We ran optB88-vdW//rev-vdW-DF2 on AlCl adsorbed on the Al-terminated Ni₂Al₃(101̄1) surface (remark: the same calculation in rev-vdW-DF2 missed its lab check on binding energies) and found that its ΔG of adsorption at 200 °C and a pressure of 10 Pa, harmonic adsorbate model is -1.02 eV, its ΔG of adsorption at 300 °C and a pressure of 10 Pa, harmonic adsorbate model is -0.78 eV and its ΔG of adsorption at 400 °C and a pressure of 10 Pa, harmonic adsorbate model is -0.55 eV.